At the r2SCAN on HSE06 geometries level, Mg on Zn's site next to a vacancy of Zn in wurtzite ZnO in P63mc (charge -1, spin 1/2, about Cs symmetry, nucleus: Zn with 4 O at 1.96 to 1.98 Å, 3.55 Å from the atom with the most spin) (remark: the isotropic part lacks core polarization) shows a ⁶⁷Zn isotropic hyperfine interaction A_iso of -3.33 MHz and a ⁶⁷Zn dipolar hyperfine coupling T (A∥ = a_iso + 2T) of -0.36 MHz. According to PBEsol on HSE06 geometries, the point defect N(O) in monoclinic indium gallium zinc oxide InGaZnO4 in P2/m (Ga and Zn ordered in rows, charge 0, spin 1/2, on the O site with 2 Ga and 2 Zn at a mean 2.03 Å, about Cs symmetry, nucleus: Zn with 1 N at 1.98 Å and 3 O at 1.98 to 2.00 Å, 1.98 Å from the atom with the most spin) (remark: the isotropic part lacks core polarization) has a ⁶⁷Zn isotropic hyperfine interaction A_iso of -21.5 MHz and a ⁶⁷Zn dipolar hyperfine coupling T (A∥ = a_iso + 2T) of -2.25 MHz.